First-principles data

With rev-vdW-DF2, we obtain for a substitutional silver impurity at the nickel site (Ag_Ni) in Hf2TiNi4Si4 in #71 (1 in every 12 substituted) a DOS near E_F (about ±0.4 eV) of 0.448 states/eV per atom.

With optB88-vdW, we obtain for IrIn3 in #63 a DOS near E_F (about ±0.2 eV) of 0.392 states/eV per atom.

Calculations on a substitutional nickel impurity at the cobalt site (Ni_Co) in MgLaCoAl2 in #123 (1 in every 8 substituted) with r2SCAN+rVV10 yield an energy of substitution of -0.23 eV.

With PET-OMAD-S (machine-learned potential), we obtain for MoPtPd in #44 a volume per atom of 14.7 Å³/atom.

With DSH, we obtain for a neutral zinc vacancy defect (Vac_Zn) (site 6 of 7) in CdZn7O8 in #156 (64 atoms per supercell) a calculated largest gap near E_F of 0.989 eV, a calculated electronic gap between occupied and empty levels of 0.851 eV, a total spin moment m_s of the cell of 2 Bohr magnetons and a largest atomic spin magnetic moment of 0.551 Bohr magnetons.

With rev-vdW-DF2, we obtain for Zr3SOSe3Te in #8 (remark: doubtful: the cell and its end members may not have kept one structure) a ΔE_mix vs. Cm Zr3S2Se3Te and Cm Zr3O2Se3Te of -1.749 meV/atom.

With DFT (r2SCAN), we obtain for a neutral titanium vacancy defect (Vac_Ti) in YTi2Al4 in #139 (relative to the pure elements, supercell of 28 atoms) a formation energy of 2.58 eV.

With MS2, we obtain for NbWC2 in #44 a DOS near E_F (about ±0.4 eV) of 0.511 states/eV per atom.